When monoclinic BaMo$_4$O$_{16}$Yb$_2$ (C2/c) is calculated with r2SCAN, the electron density-of-states effective mass is 21 mₑ, the effective density of states at the conduction band edge at 300 K is 2.4e+21 per cm³, the gap to the next-higher conduction band in the same spin channel is 0.00 eV, the separation between the spin-up and spin-down conduction band minima is 2.77 eV, the effective hole mass is 6.9 mₑ and the hole density-of-states effective mass is 6.1 mₑ.
We ran r²SCAN+rVV10 on trigonal Br$_6$GaKZr (P$\bar{3}$1c) and found that its electron density-of-states effective mass is 21 mₑ, its effective density of states at the conduction band edge at 300 K is 2.3e+21 per cm³, its energy of the next conduction band above the lowest one is 0.00 eV, its effective hole mass is 8.8 mₑ, its hole density-of-states effective mass is 14 mₑ and its valence-band effective DOS at 300 K is 1.3e+21 per cm³.
When monoclinic C$_6$H$_4$Br$_2$ClN (P2$_1$/c) is calculated with r²SCAN+rVV10, the electron density-of-states effective mass is 6.9 mₑ, the effective density of states at the conduction band edge at 300 K is 4.5e+20 per cm³, the energy of the next conduction band above the lowest one is 0.00 eV, the effective hole mass is 4.1 mₑ, the hole density-of-states effective mass is 4.9 mₑ and the valence-band effective DOS at 300 K is 2.8e+20 per cm³.
When cubic AgCl$_6$Cs$_2$Ho (Fm$\bar{3}$m) is calculated with r²SCAN+rVV10, the electron density-of-states effective mass is 0.38 mₑ, the effective density of states at the conduction band edge at 300 K is 5.9e+18 per cm³, the energy of the next conduction band above the lowest one is 0.24 eV, the effective hole mass is 1.1 mₑ, the hole density-of-states effective mass is 8.9 mₑ and the valence-band effective DOS at 300 K is 6.6e+20 per cm³.
When orthorhombic BiLuO$_3$ (Pnma) is calculated with r2SCAN, the electron density-of-states effective mass is 0.84 mₑ, the effective density of states at the conduction band edge at 300 K is 1.9e+19 per cm³, the energy of the next conduction band above the lowest one is 0.84 eV, the effective hole mass is 1.8 mₑ, the hole density-of-states effective mass is 1.8 mₑ and the valence-band effective DOS at 300 K is 5.8e+19 per cm³.
We ran r²SCAN+rVV10 on monoclinic CdClSe (P2/m) and found that its electron density-of-states effective mass is 0.70 mₑ, its effective density of states at the conduction band edge at 300 K is 1.5e+19 per cm³, its energy of the next conduction band above the lowest one is 1.19 eV, its effective hole mass is 0.69 mₑ, its hole density-of-states effective mass is 1.5 mₑ and its valence-band effective DOS at 300 K is 4.5e+19 per cm³.
We ran r2SCAN on KZn(BH4)Cl2 (P21/m) and found that its electron density-of-states effective mass is 0.64 mₑ, its effective density of states at the conduction band edge at 300 K is 1.3e+19 per cm³, its energy of the next conduction band above the lowest one is 0.30 eV, its effective hole mass is 5.0 mₑ, its hole density-of-states effective mass is 8.8 mₑ and its valence-band effective DOS at 300 K is 6.6e+20 per cm³.
When LiBaPuO5 (C2/c) is calculated with r2SCAN, the electron density-of-states effective mass is 7.9 mₑ, the effective density of states at the conduction band edge at 300 K is 5.5e+20 per cm³, the gap to the next-higher conduction band in the same spin channel is 0.02 eV, the effective hole mass is 2.4 mₑ, the hole density-of-states effective mass is 2.9 mₑ and the valence-band effective DOS at 300 K is 1.3e+20 per cm³.